Computed values

Crystal	Space group	System	Functional	Volume [Å³ per atom]
W3TaGeSi7	P4mm	-	PET-MAD-S 1.6 (machine-learned potential)	13.7
Mo1 Pd1 Ti2	Fm-3m	-	PET-OMat-S (machine-learned potential)	15.6
Ga2 Pt1 Rh1 Ti2	P-6m2	under biaxial strain of +1.6% in the (0001) plane	r2SCAN meta-GGA	15.1
Ge5 Se5 Sn1 Te1	P3m1	-	BEEF-vdW	26.9
Ba1 Cu2 In1	R3m	-	r²SCAN+D3(BJ)	24.8
Be1 Mg1 Se2	I-42d	-	r²SCAN+D3(BJ)-ATM	21.1
Cu2 Pd5 Pt1	I4/mmm	-	DFT (PBEsol)	13.8
Ag1 Al1 Mo3 Nb3	Pmm2	-	r2SCAN meta-GGA	16.5
Ag1 Cu1 Hf1 Pt1	I-4m2	-	DFT (PBEsol)	15.7
Al1 Nb1 O4	I-4m2	input structure in space group I-4m2	SCAN+rVV10	11.3
Ru1 Ti1 V2	F-43m	at a pressure of 9 GPa	DFT (PBEsol)	13.0
Mg2Pd3Sb	P-3m1	-	PET-OMAD-S (machine-learned potential)	16.3
Al1 Ga1 P2	P3m1	uniaxial [11-20] strain of +2%	GFN1-xTB (tight binding)	22.1
As2 Mg1 Zn2	P-3m1	-	r²SCAN50	18.7
Ag1 Al1 Cs2 F6	Fm-3m	-	PET-MAD-S 1.6 (machine-learned potential)	16.4
WMo7	I4/mmm	-	PET-OMat-S (machine-learned potential)	15.8